Simulation summary

## MgEr on InGaP2(001)
r²SCAN results
interface energy: -2.00 J/m²